DFT results

* MgNi2Ga (P4/mmm, tetragonal): r²SCAN cell parameter a 2.928 angstrom, c-axis lattice parameter 5.986 angstrom, calculated density 6.839 g cm⁻³, ⟨dNN⟩ 2.509 angstrom, minimum interatomic distance 2.460 angstrom